First-principles data

BCl$_{3}$ adsorbed on Si(111) with monolayer OH termination of the top Si atoms, intact molecule, surface coverage 0.87 nm^-2
functional: r2SCAN+rVV10
remark: an idealized termination; a bond of the surface opens
adsorbate-induced shift of the vacuum level: 1.17 eV

Si$_{2}$H$_{6}$ adsorbed on aminated monoclinic HfO$_{2}$ (001) with surface densities of 3.8 bridging NH$_{2}$ and 3.8 bridging OH per nm², intact molecule, surface coverage 0.95 nm^-2
functional: r2SCAN+rVV10
remark: the surface is metastable, as it has a lower form
adsorbate-induced shift of the vacuum level: 0.07 eV